rhombohedral LiSr3IrO6 [R-3c, No. 167], Sr-site La (LaSr), 1 in every 12 substituted / PET-OMat-S (machine-learned potential) / substitution energy: -2.1 eV